DFT-r2SCAN predicts that Rb2Li2SiO4 (P-1, no. 2) has a cell volume per atom of 14.2 Å³ per atom. DFT-HSE06 gives Cu2Cd3P10 (R3m) a calculated band gap of 1.49 eV. DFT-PBEsol gives Cr7Re6 (R-3m, no. 166) a ΔH_f of -0.04 eV atom⁻¹. DFT-r2SCAN predicts that La3Zn2Ge2 (Immm, no. 71) (ISPIN = 1) has a ΔH_f of -0.75 eV atom⁻¹.